Simulation summary

orthorhombic TaLi3Se2Te2 (Cmm2, orthorhombic) was studied in DD-r2SCANH, where its computed bandgap energy equals 3.80 eV. tetragonal Al6Cu2RhPt3 (I4mm, tetragonal) was studied in HSE, where its computed bandgap energy equals 0.00 eV. trigonal InB5P4As2 (P3m1, trigonal) was studied in HSE, where its computed bandgap energy equals 0.00 eV. Within SG4, monoclinic In4N2PAs (Pm, monoclinic) is found to have a computed bandgap energy of 0.00 eV. tetragonal Ga4NAs2Sb (I-42m, tetragonal) was studied in DD-RSH-CAM+SOC, where its computed bandgap energy equals 0.88 eV. Within HISS, TaAu (P4/mmm) (on the lattice of TaPt) is found to have a computed bandgap energy of 0.00 eV. Within GGA-PBEsol, tetragonal AgPtZr (I4mm, tetragonal) (keeping the TiPtAg lattice) is found to have a computed bandgap energy of 0.00 eV. monoclinic ordered Cs0.5Rb0.5AuTeSe2 (C2, monoclinic) (+1% strain along [100], no Poisson relaxation) was studied in HISS, where its computed bandgap energy equals 2.00 eV. Within HSE, wurtzite CdSe (P6_3mc, hexagonal) (biaxial ε∥ = -1%, (10-10) plane) is found to have a computed bandgap energy of 1.57 eV. As measured, unstrained CdSe (hexagonal, P63mc) has a band gap of 1.74 eV. Ti3Ru (Immm) (+1% biaxial strain in the (001) plane) was studied in r²SCAN, where its computed bandgap energy equals 0.00 eV. Within OFR2, trigonal AgCo2Ru (P3m1, trigonal) (under 9 GPa pressure) is found to have a computed bandgap energy of 0.00 eV. Within revTPSS, tetragonal ordered PbS0.25Se0.5Te0.25 (P4/mmm, tetragonal) (remark: doubtful: the gap is so narrow that the bands may be crossed or inverted) is found to have a computed bandgap energy of 0.14 eV. trigonal WAlScO6 (P-31c, trigonal) was studied in HSE, where its computed bandgap energy equals 3.92 eV. Within HSE, monoclinic Th4N4Cl3F (Cm, monoclinic) is found to have a computed bandgap energy of 3.11 eV. Within WC, tetragonal Ga4V2Ti (I4/mmm, tetragonal) is found to have a computed bandgap energy of 0.00 eV. Within DD-RSH-CAM, K2NaH2F (Cm) (-2.4% biaxial strain in the (001) plane) is found to have a computed bandgap energy of 6.71 eV.